First-principles data

Co4Rh5Be3 [P4/mmm] | DFT-r2SCAN | maximum local magnetic moment: 2.22 μB | μ_0M_s: 0.00 T | magnitude of the spin polarization at the Fermi level: 0.00 % | energetic preference for ferromagnetism over the lowest-lying alternative ordering: -7 meV per magnetic atom
RuIrSn6 [P-1] | DFT-r2SCAN | average volume per atom: 22.5 Å^3/atom
La2SnO4 [P2_1/c] | r²SCAN+rVV10 | heat of formation: -3.11 eV atom⁻¹
CuAl2SbO6 [P-1] | r²SCAN+rVV10 | crystal density: 5.58 g/cm3 | signed distance to the hull of all other phases (positive above): 56 meV per atom | crystal binding energy relative to isolated atoms: 5.46 eV atom⁻¹
Cd3TeO5 [P2_1] | r²SCAN+rVV10 | average volume per atom: 13.8 Å^3/atom
TiCoNi2Sb4 [P3m1] | r²SCAN+rVV10 | magnetization M: 0.00 Bohr magnetons per atom
NiCr3O6 [R3] | r²SCAN+U | maximum local magnetic moment: 2.36 μB | μ_0M_s: 0.00 T | energetic preference for ferromagnetism over the lowest-lying alternative ordering: -17 meV per magnetic atom
NiWSiO6 [P1] | r²SCAN+U | heat of formation: -2.30 eV atom⁻¹